Computed values

crystal, system, functional, remark, result
interfacial Pb_Ge or Pb_Si defect in the Si0.5Ge0.5/Si(001) heterostructure, 1.69×10¹⁴ per cm², HSE06 hybrid DFT, the alloy is an ordered stand-in, E_seg (from bulk Si) -0.05 eV; segregation energy from bulk Si0.5Ge0.5 -0.01 eV; ΔE for impurity transfer (bulk Si → bulk Si0.5Ge0.5) -0.04 eV; shift in band alignment of Si0.5Ge0.5 with respect to silicon -0.01 eV
R-3c Al2O3(0001) on monolayer InSe, -, r2SCAN+rVV10, this method missed its lab check, film material's bulk static relative permittivity normal to the interface 11.2; electronic contribution to the film material's bulk dielectric constant along the normal 3.08